* Ti [P63/mmc, #194], 1/3[-1-123](11-22) slip: RPBE on r2SCAN geometries (remark: not checked against measurements) γus (normal relaxation only) 1082 mJ/m²
* Al2O3 on Ga-terminated GaAs(001), model's 26 Al atoms bonded to five O in the amorphous Al2O3 in a stack: PBEsol on HSE06 geometries (remark: atoms' shifts narrowly missed their lab check; one small model of the interface; the frozen core made Al's shifts 12% off in test molecules) avg. initial-state Al 2p CLS vs. mean BE in the a-Al2O3 interior 0.07 eV, minimum initial-state ΔBE(Al 2p) vs. mean line in the a-Al2O3 interior -0.87 eV, max. initial-state Al 2p BE shift (vs. mean BE inside the a-Al2O3) 0.94 eV
* GaAs [F-43m], under a constant hydrostatic pressure of 8 GPa, in shear on (111) along [11-2], other stresses relaxed, stress and strain counted from the hydrostatic state: DFT (r2SCAN) lowest phonon frequency at 24.5% shear strain (small-supercell wavevectors, translational modes excluded, negative if imaginary) 1.74 THz
* single F_Mo defect on a site 2.3 Å under the stepped (321) surface of Mo, F shifts off the site during geometry optimization: rev-vdW-DF2 height h of F above the top atoms of the bare surface -3.14 Å, Δr(F) relative to the lattice site 0.93 Å, F–Mo NN distance 2.20 Å, Bader charge on F -0.81 e, greatest distance moved by a host atom 1.05 Å
* free-standing β-Ga2O3 (001) slab (C2/m phase) with 6 cation layers, indexed on a 12.2 × 3.0 × 5.8 Å cell, 2×1 cell, with 1 × (O added as a peroxide) on each face per 37 Å² cell: PBEsol on r2SCAN+rVV10 geometries (remark: not checked against measurements) surface energy per unit area (mean of both faces, relative to the crystal and free O2 at 0 K) 1.34 J/m², energy relative to the bulk β (C2/m) phase and free O2 at 0 K 260.1 meV per cation, energy of the peroxide-bearing film minus that of the bare film and the O2 consumed, per added O -0.174 eV, absolute vacuum-level difference between the two surfaces 0.00 eV
* the gas-phase dissociative electron attachment e⁻ + RuMe3 → RuMe2 + CH3⁻: ωB97M-V//ωB97X-D3(BJ) (remark: not checked against measurements) thermochemical threshold at 0 K 2.35 eV
* AlAs [F-43m, #216], (111)[1-10] shear loading, all other σij = 0: DFT (r2SCAN) small-strain shear modulus 36 GPa
* amorphous SiO2 surface model (OH coverage = 4.1 nm⁻²), band of the Si-O stretch of OH bonded to Si (mixed with the motion of the slab's own bonds; the lower in wavenumber of 2 such; one mode per cell) at the reacting site before the step O-H* + O-SiMe2(NMe2)* → (O)2SiMe2* + HNMe2 (earlier: SiMe2(NMe2)2 binds at O-H and loses NMe2 as HNMe2), 1.5 nm² surface cell: rev-vdW-DF2 (remark: one small patch, and a learned potential made the glass) mean internuclear distance r of the bonds taking part in the stretch 1.643 Å
* isolated neutral Sr–Rh atom pair, lowest unrestricted SCF solution located: scalar-relativistic MP2 (remark: unlike r2SCAN's) N↑ − N↓ at 0.45 Å separation 1
* polar orthorhombic (Pca21) HfO2 with Gd on 6.25% of the cation sites, Sc on 6.25% of the cation sites and compensating vacancies on 3.12% of the O sites, stress-free, one quasi-random Hf28Gd2Sc2O62 cell: r2SCAN+rVV10 (remark: not checked against measurements) lattice parameter a 5.238 Å, unit-cell edge b 5.036 Å, cell parameter c 5.090 Å
* reactant complex of the gas-phase addition Mo((CH3)3CN)2(N(CH3)2)2 + H2O → Mo((CH3)3CNH)((CH3)3CN)(N(CH3)2)2(OH), in the singlet electronic state: PW6B95-D3(BJ)//ωB97X-D3(BJ) (remark: not checked against measurements) ΔH(298 K) relative to separated reactants -21.0 kJ mol⁻¹
* reaction Ni(acac)2* → Ni(acac)* + acac* on Al/Ni-terminated NiAl(110), acac: acetylacetonate: harmonic transition-state theory on r2SCAN+rVV10//rev-vdW-DF2 (remark: the same calculation in rev-vdW-DF2 missed its lab check on barriers; no saddle was found on the path) 200 °C forward rate constant, log10(k/s⁻¹) 10.1, 300 °C forward rate constant, log10(k/s⁻¹) 10.8, 400 °C forward rate constant, log10(k/s⁻¹) 11.2, log₁₀(k_−1/s⁻¹), reverse step, per site with θ = 1 for each reacting adsorbate, T = 300 °C 8.1, log10 γ at 300 °C, γ = reaction probability per gas-surface collision 0.0
* the gas-phase reaction SiCl(CH3)3 + SiH(NH2)3 → SiH(CH3)3 + SiCl(NH2)3, second reactant: a molecular model of a hydride on nitride; surface modeled: silicon nitride: PBE0-D3(BJ)//ωB97X-D3(BJ) (remark: not checked against measurements) 298 K activation enthalpy for the singlet channel measured from the separated-reactant asymptote 133.7 kJ mol⁻¹
* Cl-loss channel forming OsOCl3⁻ in DEA to gaseous OsOCl4: PBE0-D3(BJ)//ωB97X-D3(BJ) (remark: not checked against measurements) thermochemical threshold at 0 K -0.81 eV
* a-Al2O3/β-Ga2O3(-201), Ga atom (bonded to 4 O at 1.83 to 1.92 Å; 0.4 Å into the β-Ga2O3 from the interface) in a stack: r2SCAN ΔSCF on HSE06 geometries (remark: atoms' shifts narrowly missed their lab check; one small model of the interface; the glass has partly ordered) EB(Ga 2p) − mean EB(Ga 2p, β-Ga2O3 interior) 0.26 eV
* aqueous-phase [HfF3(OH)2(H2O)]−, geometry: octahedral, multiplicity: 1: B3LYP-D4/C-PCM with 12 explicit outer waters av. Hf–F bond distance 2.044 Å, average Hf–OH bond length 2.042 Å, average Hf–OH₂ bond length 2.302 Å, H-bond count with outer waters (solute as donor) 3, count of accepted hydrogen bonds from outer-sphere water 8
* 4H-SiC [P63mc], Cl on C's site, on the hexagonal site of C, net spin 0 μB at charge +1 and 1 μB at charge 0: hybrid DFT (HSE06) (remark: the spin is unsure; a lower electronic state was found; such values missed their lab check) spectral width of the emission at T = 0 K (h⁺ capture, initial q = 0) 0.45 eV
* cubic Sc2O3 [Ia-3, #206], magnesium atom occupying a scandium lattice site (Mg_Sc), 24d Wyckoff site, 6 O neighbors at an average of 2.12 Å, most favourable growth conditions, Δμ_Mg = -4.85 eV and Δμ_Sc = -8.01 eV relative to the elemental phases: r2SCAN with HSE06 band edges + a polaron self-interaction correction (remark: not checked against measurements) charge-state 0 formation energy (EF at the VB maximum) 1.84 eV
* Se-site Ge in free-standing 2H-WSe2 single layer: r2SCAN+rVV10 (remark: not checked against measurements) formation energy when neutral (from diamond-structure Ge and solid Se) 3.30 eV
* gaseous SiH2MeCl⁻, doublet, anion of: chloro(methyl)silane: ωB97X-D3(BJ) (remark: the ion is at best metastable) energy of zero-point vibrations 1.417 eV, lowest harmonic frequency 98 cm⁻¹, highest harmonic vibrational frequency 3148 cm⁻¹
* an isolated pair of neutral Cl and La atoms, lowest electronic state found, spin-unrestricted: scalar-relativistic r2SCAN N↑ − N↓ at 1.5 Å separation 2, N↑ − N↓ at 1.6 Å separation 2, N↑ − N↓ at 1.8 Å separation 0.00, N↑ − N↓ at 2 Å separation 2, N↑ − N↓ at 2.2 Å separation 2
* MoSi2 [I4/mmm], Cu on Si's site: LAK + defect scattering theory (remark: not checked against measurements; only the initial slope, as a whole at.% may add far less; may not be converged with the cell's size) direction-averaged residual resistivity per atomic percent in the dilute limit 153 μΩ cm per at.%
* short-circuited capacitor of tetragonal P4mm PbTiO3(001) with Ir-terminated IrAl(001) electrodes, 16 cation planes thick, ending in TiO2 below and PbO above, CsCl-type IrAl strained to fit the film, abrupt single-domain model, polarized toward the top interface: r2SCAN+rVV10 (remark: not checked against measurements) average out-of-plane polar off-centering of cations relative to anions in the bulk 0.41 Å
* clean Si0.5Ge0.5(001)-(2×1) strained to Si (−2.0%), reaction Ge (adatom) + Si (top layer) → Ge (top layer) + Si (adatom) (an adatom's exchange into the top layer), 2.36 nm² supercell: RPBE//r2SCAN+rVV10 (remark: not checked against measurements; one random arrangement of the alloy) reaction barrier 1.10 eV, backward reaction barrier 0.76 eV
* hydrogen interstitial defect in a-In-Ga-O, In/Ga = 1/1, mean across sites: hybrid DFT (HSE06) (remark: a learned potential made the glass; not checked against measurements; in r2SCAN it would probably ionise first at some sites) lowest barrier for a single H hop between metal atoms, charge state -1 0.84 eV
* O2 on Se's site in free-standing monolayer GaSe: rev-vdW-DF2 (remark: not checked against measurements) formation enthalpy of the neutral defect with respect to O2(g) and Se(s) -3.85 eV
* hydroxylated rutile SnO2(110) with 4.7 on-top OH and 4.7 bridging OH per square nanometre, reaction O-H* + SnCl4 → O-SnCl3* + HCl (first ligand exchange), 1.29 nm² supercell: rev-vdW-DF2//r2SCAN+rVV10 (remark: not checked against measurements; sensitive to the slab's thickness) reactant adsorption energy (negative if bound) -0.62 eV, reaction energy from separated reactants to separated products 0.30 eV, overall reaction energy at the best site found, separated reactants to separated products 0.15 eV, energy of the adsorbed products relative to the separated reactants, before desorption -0.13 eV, desorption energy of the gaseous product 0.43 eV
* the gas-phase reaction Ir(EtCp)(cod) → Ir(EtCp) + cod, cod: 1,5-cyclooctadiene: a collision-limit estimate on ωB97M-V//PBE0-D3(BJ) (remark: not checked against measurements) upper bound on log10(k∞/s⁻¹) at 200 °C -31.6, upper bound on log10(k∞/s⁻¹) at 300 °C -22.2, upper bound on log10(k∞/s⁻¹) at 400 °C -15.6
* wurtzite AlN in which Be replaces 8.33% of the cations and O replaces 8.33% of the anions, no applied stress, one SQS realization with cell contents Al44Be4N44O4: r2SCAN+rVV10 (remark: this method missed its lab check) kt2 (electromechanical coupling) 7.8 %
* the gas-phase reaction [Li(NH2)]2 → 2 Li(NH2): CCSD(T)//PBE0-D3(BJ) (remark: not checked against measurements) dissociation enthalpy ΔH at 298 K 254.2 kJ mol⁻¹
* gas-phase reaction RuH2(PF3)4 → RuH2(PF3)3 + PF3: a collision-limit estimate on ωB97M(2)//PBE0-D3(BJ) (remark: not checked against measurements) upper bound on log10(k∞/s⁻¹) at 200 °C -3.2, upper bound on log10(k∞/s⁻¹) at 300 °C 0.7, upper bound on log10(k∞/s⁻¹) at 400 °C 3.4
* isolated slab with 8 metal-atom layers built from bulk P42/nmc HfO2 in the (100) orientation, hkl for a 3.6 × 3.6 × 5.2 Å cell, ε_biax = +1.5%, bare: HSE06 on r2SCAN+rVV10 geometries (remark: not checked against measurements; the film left that phase as it relaxed, and what it became depends on the search) (E_slab − N·E_bulk)/(2A), with E_bulk at the same strain as the slab 1.167 J/m², relative energy (unstrained monoclinic P21/c bulk taken as zero) 510.1 meV per cation, absolute vacuum-level difference between the two surfaces 0.00 eV